DFT (PBEsol) predicts that ScFeRuCP [Cmc21] has a theoretical VBM–CBM gap of 0.00 eV.